Simulation summary

Task: estimate the HSE06 result for TiPb₂PoO₆ in C2/m.
Answer: enthalpy of formation -1.57 eV atom⁻¹

Task: estimate the r²SCAN+U result for NiTeO₃ in R3̄.
Answer: G-modulus 20 GPa and E-modulus 49 GPa

Task: estimate the a learned potential result for SnPbAg₆Ge₆Si₂P₁₂ in Cm (pair: Ge Sn).
Answer: ML-potential energy change for the most favourable interchange of two atoms (ML-relaxed cells, not DFT-relaxed) 0.01 eV and machine-learned potential energy difference, lowest competing ordering minus the given structure, in cells relaxed by that potential and not by DFT (smallest cells, or any size if clearly below that structure) 0.0 meV per atom

Q: What does HSE06 give for ReMoAlO₆ in P4₂nm?
A: The computed minimum direct energy gap is 0.13 eV.

Q: What does HSE06 give for ordered Cd₀.₅Zn₀.₅GeAs₂ in I4̄?
A: The cell volume per atom is 24.0 A^3/atom.

Q: What does r2SCAN give for AlBe₄AsSe₄ in I4̄?
A: The computed minimum direct energy gap is 2.69 eV.

Q: What does Boltzmann equation in PET-MAD, on a structure that the potential relaxed and DFT didn't give for NaSc5Ni4Bi4Te2 in P3m1 (temperature: 300)?
A: The fractional contribution of the wave-like channel to κ_ph at T = 300 K from the BTE using a machine-learning potential (MLP) is 3.63 %, the 4-phonon scattering normalised by total scattering for heat-transporting modes at 300 K (phonon Boltzmann equation, MLFF) is 7.4 %, the phonon mean free path at 50% cumulative lattice thermal conductivity at 300 K (BTE, machine-learning potential) is 29.8 nm, the κ_L along a at 300 K (MLIP, BTE) is 4.23 W/m-K, the b-axis lattice thermal conductivity at 300 K (machine-learned interatomic potential, phonon BTE) is 4.23 W/m-K and the κ_L along c at 300 K (MLIP-BTE) is 1.08 W/m-K.

Task: estimate the r2SCAN result for Cu₃Ag₃P₂S₈ in P1.
Answer: G-modulus 23 GPa and E-modulus 61 GPa

Task: estimate the OFR2 result for Ga₅PtEr in P4/mmm.
Answer: enthalpy of formation -0.57 eV atom⁻¹

Task: estimate the r²SCAN+rVV10 result for AuAg₂K₂ in Immm.
Answer: bulk modulus B_0 32 GPa

Task: estimate the HSE06+D3 result for RnF₂ in P6₃/mmc.
Answer: enthalpy of formation -0.83 eV atom⁻¹

Task: estimate the r2SCAN result for Mg₈YLi in P3m1 (remark: the magnetic order is undecided).
Answer: net magnetic moment μ 0.03 μ_B/atom